First-principles data

[r2SCAN] CoNi3Ge2Si2 (space group Amm2, orthorhombic), neutral H interstitial defect, 32 atoms per supercell: mean density of states in a window of roughly ±0.4 eV centred on EF = 0.204 states/eV per atom
[HISS] Co4Al13 (space group Pnnm, orthorhombic), Ga-for-Al substitution (site 8 of 15), substituted fraction x = 1/78: mean density of states in a window of roughly ±0.4 eV centred on EF = 0.214 states/eV per atom